r2SCAN+rVV10 gives pyridine on clean Re(0001) (adsorbed as the whole molecule, 0.95 per square nanometre) a shortest interfacial C-Re bond, adsorbate C to substrate Re of 2.20 angstrom, a shortest interfacial N-Re bond, adsorbate N to substrate Re of 2.11 angstrom, a largest adsorption-induced change in C-C bond length of 0.059 angstrom, a largest adsorption-induced change in C-N bond length of 0.053 angstrom and a largest adsorption-induced change in C-H bond length of 0.014 angstrom.